First-principles data

hybrid DFT (HSE06) predicts that NaNdFeWO₆ (P2₁) (remark: 4f moments left out) has a maximum absolute site-projected moment within Fe spheres of 3.43 Bohr magnetons.
DFT (r2SCAN) predicts that Ba2Al2Si3 (C2/m) has a Si–Si nearest-neighbor distance of 2.29 Å, a nearest-neighbour Al–Si distance of 2.55 Å and a nearest-neighbour Ba–Si distance of 3.22 Å.
r2SCAN+rVV10 gives CaAsSe₃ (P2₁/c) a mean net atomic charge of Ca from Bader analysis of 1.54 e, a mean net atomic charge of As from Bader analysis of 0.48 e and a mean net atomic charge of Se from Bader analysis of -0.67 e.
DFT (r2SCAN) gives Ca₂CoRh₄B₄ (Fmmm) an E_form of -0.60 eV/atom.
r2SCAN+U predicts that YBiCr₂O₈ (F222) has a bulk modulus K of 127 GPa.
r2SCAN+U predicts that MgCoSn₂V₃(PO₄)₆ (P1) has an energy separation between the spin-up and spin-down valence band maxima of 1.02 eV and an E_CBM(opposite spin) − E_CBM of 0.91 eV.
DFT (r2SCAN) predicts that TbMnSi (P4/nmm) has a second-order elastic constant C11 of 161 GPa, a second-order elastic constant C12 of 38.5 GPa, a second-order elastic constant C13 of 53.7 GPa, a second-order elastic constant C33 of 159 GPa, a second-order elastic constant C44 of 66.0 GPa and a second-order elastic constant C66 of 80.4 GPa.
DFT (r2SCAN) gives DyMnSn₂ (Pbam) a nearest-neighbour Mn–Sn distance of 2.75 Å, a Sn–Sn nearest-neighbor distance of 2.85 Å and a nearest-neighbour Dy–Sn distance of 3.02 Å.